Computed values

[PBE0-D3(BJ)/SMD//B3LYP-D4] the aqueous cleavage of the Si-N bond of Si(NH2)2F-N(SiH3)2 (a cluster model of silicon nitride) by acid hydrolysis with H3O⁺, 3 further explicit waters, etchant at 1 mol/L, associative path (remark: this method missed its lab check; the change with temperature is unreliable; probably overstates the barrier, as another protonated group would leave first; ωB97M-V's Si-N barriers are far below those from measured etch rates): log10 of the Eyring rate per bond in s⁻¹ (80 °C, 1 mol/L of etchant) = 5.7, log10 of the Eyring rate per bond in s⁻¹ (160 °C, 1 mol/L of etchant) = 6.5